With HSE06, we obtain for Pb substituting for Bi in Bi<sub>2</sub>O<sub>2</sub>S (C2/c) (1 out of 16) (remark: doubtful) a total spin magnetic moment of the cell of 1 μ_B.